Computed values

formula; space group; case; method; remark; magnetic moment per atom [μB per atom]
Y2CoAl; P4/mmm; (110) surface, 4.8 Å film; PBEsol+SOC; -; 0.1
Mn3Sn intermetallic; -; slab cut parallel to the (10-10) plane, approx. thickness 9 Å, Ge instead of the outermost Sn; HSE06; -; 2.8
Rh6CuNiAl4 intermetallic; I4/mmm; -; r²SCAN; -; 0.2
uranium platinum germanide UPtGe; Imm2; -; HSE06; -; 0.7
FePt4Pd4 intermetallic; I4/mmm; (100) facet, film 8.2 angstroms in thickness; HSE06; -; 0.8
ordered Mn2Ga0.5Al0.5; -; slab cut parallel to the (100) plane, approximately 8 Å in thickness, {110}-oriented in the parent tetragonal frame, silicon in place of the outermost aluminum; GGA-PBEsol; doubtful; 0.1
HfFe4Ge2; P42/mnm; (100) surface, 6.9 Å film; r²SCAN; -; 1.6
Fe3Ni intermetallic; R-3m; -; GGA-PBEsol; -; 2.0